At the r²SCAN+rVV10 level, ZrCp(NMe2)3 adsorbed on the bare W(110) surface (adsorbed as the whole molecule, 0.88 per square nanometre) (remark: partly dissociated, with a bond stretched by over 18%) shows a ΔE_def of the adsorbate of 6.02 eV and an interaction energy of the strained adsorbate and surface in the distortion/interaction analysis of -10.57 eV.
According to LC-ωPBE, a regular Si-O bond near the interface of SiO2 on GaN(1-100) (1.3 Å into the amorphous SiO2 from interface 1, total charge 0, reaction: among the atoms of Si-O + a free H atom, a step that forms O-H) (remark: one path at one site in one model; a more direct path may be much lower; not checked against measurements) has a transition-state energy relative to the neutral site plus a free H atom of 1.61 eV.
At the PBEsol level, Ce-alloyed polar Pca2₁ Hf0.5Zr0.5O2 with Ce on 12.5% of cation sites (film orientation (001), -2% biaxial strain, single quasi-random Hf14Zr14Ce4O64 supercell, lowest unconstrained path located for switching 32 formula units) (remark: not checked against measurements) shows a polarization reversal barrier of 27.0 meV per formula unit.
According to collision-limit rate theory on PBE0-D3(BJ)//ωB97X-D3(BJ), the gas-phase ligand-exchange reaction RuHCl(CO)3 + BH3 → RuH2(CO)3 + BH2Cl (remark: not checked against measurements; no saddle was found, and the real rate may be far lower; the pair may be trapped as a complex) has a common logarithm of an upper bound on the second-order rate coefficient in cm³ molecule⁻¹ s⁻¹ at 100 °C in the infinite-pressure limit of -9.2, a common logarithm of an upper bound on the second-order rate coefficient in cm³ molecule⁻¹ s⁻¹ at 200 °C in the infinite-pressure limit of -9.2, a common logarithm of an upper bound on the second-order rate coefficient in cm³ molecule⁻¹ s⁻¹ at 300 °C in the infinite-pressure limit of -9.1 and a common logarithm of an upper bound on the second-order rate coefficient in cm³ molecule⁻¹ s⁻¹ at 400 °C in the infinite-pressure limit of -9.1.
At the r²SCAN on r²SCAN+rVV10 geometries level, one Ar atom in MgSiO3 in the amorphous state (lowest-energy interstitial site of one cell, centre 2.56 Å from the nearest pristine host atom, shortest contact with the host Ar···Mg 2.56 Å) (remark: not checked against measurements; a learned potential made the glass; bonds of the glass change) shows an E(host + dissolved gas) − E(host) − E(free gas) of 0.53 eV.
At the PBEsol level, B diffusion along the Σ9 (114)[1-10] STGB in bcc Mo (remark: the same calculation in r2SCAN missed its lab check) shows an energy barrier for interstitial boron migration parallel to [1-10] of 1.93 eV and an energy barrier for interstitial boron migration parallel to [22-1] of 3.62 eV.
According to ωB97M-V/SMD//B3LYP-D4, the aqueous cleavage of the Si-O bond of SiH-O at a corner of the cage Si4O6, whose other corners bear H (a cluster model of hydrogen silsesquioxane) by water (helped by H3PO4) (3 additional explicit water molecules, 1 M etchant, associative mechanism) (remark: this method missed its lab check) has an electronic energy ΔE of intermediate 2 (adduct) referenced to the free reactants of -27.2 kJ/mol.
According to rev-vdW-DF2, Ni(iPr-amd)2 adsorbed on Al/Ni-terminated NiAl(110) precovered with 21.9 Ni per nm² (1.64 nm² cell, iPr-amd: N,N'-diisopropylacetamidinate) has a net adsorbate charge (Bader partitioning of the electron density) of -0.39 e and a change in work function due to adsorption of -1.67 eV.
At the r²SCAN-D4/SMD//B3LYP-D4 level, the aqueous cleavage of the Zn-O bond of Zn(OH)(H2O)2-OZn(OH)(H2O)2 (a cluster model of an oxide of In, Ga, Zn or Sn, such as IGZO or ITO) by two HF (microsolvated by 3 additional H2O, c(preassociated etchant) = 1 mol/L, entering ligand first adds to the metal center) (remark: this method missed its lab check; includes the metal's uptake of water; the metal may hold too few waters; forms with a further bridge, which can be much lower, were left out) shows a Gibbs free energy of association of the separated reactants into the reactant complex at 25 °C of -72.9 kJ/mol, a free energy of the Zn–F bond-forming transition state TS1 relative to the isolated reactants at 25 °C of -58.0 kJ/mol, a ΔG(INT1) at 25 °C relative to separated reactants (scissile bond intact, incoming non-water ligand coordinated to the metal) of -79.8 kJ/mol, a G(TS2) − ΣG(isolated reactants) for the Zn–F bond-forming step at 25 °C of -56.2 kJ/mol, a G_rel of intermediate 2 after coordination of a new non-water ligand to the metal and before bond cleavage (25 °C, reference: separated reactants) of -79.7 kJ/mol and a Gibbs free energy change at 25 °C from the isolated reactants to the third transition state (transfer of hydrogen) of -56.5 kJ/mol.
At the DLPNO-CCSD(T)/CBS//B3LYP-D4 plus ωB97M-V/SMD solvation level, the aqueous-phase reaction of Sc(OH)2(NHScF(OH)(H2O))(H2O) with H2O2 to give ScF(OH)(OOH)(H2O) and Sc(OH)2(NH2)(H2O) (1 molar in pure water, molecules treated as undissociated, explicit solvent omitted) (remark: checked against only a few measurements) shows a Gibbs free energy change for the reaction at 25 °C of -65.4 kJ/mol.
At the r²SCAN with semicore states level, a Ga atom (bonded to 4 O at 1.81 to 1.94 Å) (the lower in coupling of 2 such) in amorphous GaZnO_x (Ga/Zn = 2/1) (defect-free quenched configuration #7) (remark: such values missed their lab check; a learned potential made the glass) shows a ⁷¹Ga quadrupolar coupling constant C_Q of 19.7 MHz.
According to CCSD(T)//ωB97X-D3(BJ), the gas-phase dissociative electron attachment e⁻ + PhNMe2 → C8H10N (SMILES [CH2]N(C)c1ccccc1) + H⁻ (parent molecule: N,N-dimethylaniline) (remark: not checked against measurements) has a 0 K thermochemical threshold energy of 3.11 eV.
According to binary-encounter-Bethe (BEB) theory on Hartree-Fock orbitals with an ωB97M-V threshold, gaseous SbCl2(OiPr) (name: dichloro(isopropoxo)antimony) (remark: not checked against measurements) has a Maxwellian electron-impact ionization rate coefficient at T_e = 2 eV of 3e-16 m³/s, a Maxwellian electron-impact ionization rate coefficient at T_e = 3 eV of 2.9e-15 m³/s, a Maxwellian electron-impact ionization rate coefficient at T_e = 5 eV of 2.2e-14 m³/s and a Maxwellian electron-impact ionization rate coefficient at T_e = 10 eV of 1.2e-13 m³/s.
According to r²SCAN+rVV10, a free-standing (010) slab of nonpolar orthorhombic (Pbcn) Hf0.5Zr0.5O2 with 6 cation layers (orientation given in the axes of a 4.9 × 5.7 × 5.2 Å cell, Hf planes alternating with Zr planes, 1 H2O per surface, in-plane cell area 26 Å²) (remark: not checked against measurements; the bare film is only metastable; it may have no barrier to the lower form; sensitive to the arrangement of H; only metastable) has a change in ionization potential relative to the bare film (from the bulk VBM, averaged over both surfaces) of -0.59 eV.
At the HSE06 level, an ordinary Ga–O bond near the interface between the Al2SiO5 film and the GaN(0001) surface (0.1 Å into the amorphous Al2SiO5 from interface 1, the Ga face, (0001), of GaN against Al2SiO5, total charge 0, reaction: Ga-O + H2 → Ga-H + H-O) (remark: one path at one site in one model; not checked against measurements) shows an energy barrier from the initial state to the transition state of 1.18 eV.
According to one-shot HSE06 on r²SCAN+rVV10 orbitals and geometries, a freestanding AlN thin film with (100) surfaces and 8 cation layers derived from the Fm-3m rocksalt structure (2×2 supercell, 3 H2O adsorbed on each surface per 32 Å² cell) (remark: the same calculation in r2SCAN+rVV10 missed its lab check; it may have no barrier to the lower form; only metastable) has a surface energy (mean of both faces, relative to the crystal and free H2O at 0 K) of -0.96 J/m2 and an average adsorption energy E_ads per H2O molecule, referenced to the clean slab (negative if favourable) of -1.655 eV.
At the r2SCAN level, Co (P6_3/mmc) (pure shear stress on the (11-22) plane in the [-1-123] direction) (remark: not checked against measurements; the functionals may not fail in the same way; this functional wrongly puts hcp cobalt above fcc, which may make its peak early) shows an engineering shear strain at peak shear stress of 8.8 %.
According to DD-PBE0 on HSE06 geometries, the Ti_Zr–F_O center in monoclinic ZrO2 (P2_1/c) (charge 0, spin 1/2, on the O site with 3 Zr at a mean 2.09 Å, about C1 symmetry, nucleus: Ti with 6 O at 2.03 to 2.27 Å and 1 F at 2.14 Å, part of the defect and with the most spin) (remark: not checked against measurements) has a ⁴⁷Ti QCC of 52.2 MHz.
According to ωB97M-V/SMD//B3LYP-D4, the third intermediate in the aqueous oxidation of the Ge-Si bond of Ge(SiH3)2(OH)-SiH3 (a cluster model of SiGe) by H2O2 with F⁻ (3 further explicit waters, etchant at 1 mol/L, its parts already together, multistep oxidation; at this point: with the bond broken and nothing in its place) has an intrinsic atomic orbital (IAO) charge on the Ge center of -0.08 e and an IAO charge on the leaving Si of 1.04 e.
According to HSE06, vanadium (V, which isn't a vacancy) on Hf's site in HfSiO4 (I41/amd) (charge 0, spin 1/2, about D2d symmetry, nucleus: V with 8 O at 2.05 to 2.17 Å, part of the defect and with the most spin) (remark: transition-metal guests' couplings missed their lab check; the orbital term is left out, and may be large) has a ⁵¹V HFC tensor eigenvalue with the smallest absolute value of -39.3 MHz, an intermediate-magnitude principal value of the ⁵¹V hyperfine tensor of -39.3 MHz, a strongest principal component of the vanadium-51 hyperfine coupling of -372 MHz and a core-polarization contribution to the isotropic ⁵¹V hyperfine coupling constant of -274 MHz.
At the HSE06 level, the point defect Ni_i in alpha-Al2O3 (R-3c) (charge +3, spin 1/2, about Ci symmetry, nucleus: Ni with 6 O at 1.85 to 1.98 Å and 2 Al at 2.27 to 2.28 Å, part of the defect and with the most spin) (remark: transition-metal guests' couplings missed their lab check; much of the isotropic part may be the PAW potential's error; the orbital term is left out, and may be large) shows a ⁶¹Ni isotropic hyperfine coupling constant a_iso of 59.2 MHz.
According to transition-state theory on RPBE with PBEsol's prefactor, a single Al adatom at an A-type step on Al(111) with W in every other edge site (remark: the same calculation in r2SCAN+rVV10 missed its lab check on barriers; the adatom is metastable, as it's lower once it enters or rearranges the surface; the added element's arrangement is assumed) has a terrace diffusion hop rate per path at 25 °C of 1.2e+09 s⁻¹, a terrace diffusion hop rate per path at 100 °C of 6.3e+09 s⁻¹, a terrace diffusion hop rate per path at 250 °C of 4.2e+10 s⁻¹ and a terrace diffusion hop rate per path at 400 °C of 1.2e+11 s⁻¹.
According to r²SCAN+rVV10, the band of the scissor of NH2 bonded to Hf and Si (3 modes per cell) at the reacting site after the step N-H* + HfI4 → N-HfI3* + HI on β-Si3N4(0001) with 6.0 NH2 and 6.0 NH per nm² (1.5 nm² cell) (remark: such values missed their lab check in r2SCAN+rVV10; the product may have lower forms) has a ν̃_harm of the band's lowest-wavenumber component of 1534 1/cm, an upper end of the band's harmonic frequency range of 1554 1/cm, a harmonic wavenumber for polarization perpendicular to the surface of 1544 1/cm and a band position (harmonic, electric vector parallel to the surface) of 1536 1/cm.
According to rev-vdW-DF2, Br loss from SiBr3* to give SiBr2* and Br* on the Si-terminated (210) facet of HfSi (axis convention b < c < a) (remark: not checked against measurements) has a reaction energy for separately adsorbed reactants and products of -0.42 eV.
At the optB88-vdW on rev-vdW-DF2 geometries level, an ordered monolayer of the phosphonic acid C6H7O3P (R-PO(OH)2 → RPO3H* + ½ H2, R = phenyl) on adsorbate-free Ag(111) surface (molecules packed at 4.63 per nm², 2 to a cell) (remark: not checked against measurements) shows a per-molecule reaction energy ΔE_r (from the uncoated surface and gaseous reactant, ΔE_r < 0 favorable) of -1.77 eV.
At the harmonic transition-state theory on RPBE//rev-vdW-DF2 level, *(CH3)3CNH2 → *CH3C(CH2)(CH3)NH2 + *H on Ru(0001) predosed with oxygen to 9.8 atoms nm⁻² (supercell area of 1.02 nm²) (remark: may be too fast, as any rise to the separated fragments isn't counted) shows a log10 of the rate constant of the forward reaction in s⁻¹ at 200 °C of 1.3, a log10 of the rate constant of the forward reaction in s⁻¹ at 300 °C of 3.3 and a log10 of the rate constant of the forward reaction in s⁻¹ at 400 °C of 4.6.
At the r2SCAN level, an O atom (bonded to 3 In; 3.25 Å from the defect) at interstitial H (charge +1; as a hydroxyl; nearest metals Zn at 2.4 Å, Zn at 2.4 Å, Zn at 2.5 Å, In at 2.7 Å and Zn at 2.8 Å) in amorphous In-Ga-Zn oxide (In:Ga:Zn = 1:1:2) (remark: such values missed their lab check; a learned potential made the glass; includes a lasting rearrangement of the glass) shows a NQCC C_Q for ¹⁷O of 6.23 MHz and a η (EFG) of 0.11.
At the r²SCAN+rVV10 level, the reaction Si-N + HBr → Si-Br + H-N of one molecule with one Si-N bond in non-crystalline SiOCN with 11 atom % H (represented by Si40O40N18C10H14) (at one 1.74 Å bond picked as typical, with the attacked Si bonded to 3 O and 1 N, and the leaving N to 1 H and 2 Si at angles of 107° and 139° to the bond, in the product) (remark: the glass is a bond-switching model; the attacked bond doesn't fully break) shows a net atomic charge on the attacked Si (Bader) of 3.12 e, a leaving N Bader charge of -1.66 e, a net Bader charge on the reacting molecule's Br of -0.68 e and a QTAIM charge of the transferred H atom of 0.48 e.
At the PBE0-D3(BJ) on r²SCAN+rVV10 geometries level, the reaction Si-C + CH3OH → Si-OCH3 + H-C of one molecule with one Si-C bond in H-free amorphous silicon oxycarbide with 9 at.% C (Si42C10O64 model) (d(Si–C) = 1.97 Å at one site picked for a low product energy, attacked Si coordination 3 O + 1 C, leaving C coordination 4 Si, ∠ to bond 100°, 110°, 111°) (remark: the same calculation in r2SCAN+rVV10 missed its lab check on reaction energies; the glass is a bond-switching model) shows an E(product) − E(empty glass) − E(free molecule) of -2.67 eV.
At the r²SCAN+rVV10 level, the reaction 1/2 Cl2(g) → Cl(surface) on Cl/In0.5Ga0.5As(110) with 8.2 Cl atoms nm⁻² adsorbed on the originally clean surface (1.46 nm² supercell) (remark: this method missed its lab check on metals; a rebuilt layer, which a real surface needn't reach; the alloy is an ordered stand-in) shows an integral reaction energy at this coverage, averaged from zero coverage of -1.83 eV and a mean energy of reaction for raising the coverage from 5.5 per nm² to this value of -1.58 eV.
According to PBE0-D3(BJ)//ωB97X-D3(BJ), the gas-phase dissociative ionization e⁻ + Nb(NMe2) → Nb + NMe2⁺ (rearranged) + 2 e⁻ (remark: not checked against measurements) has a 0 K thermochemical threshold energy of 9.26 eV.
At the CCSD(T)//ωB97X-D3(BJ) level, the gas-phase formation of AlI3 and C2H6 from Al(C2H5)I2 and HI by protonolysis shows a ΔH of reaction at 298 K of -138.5 kJ/mol.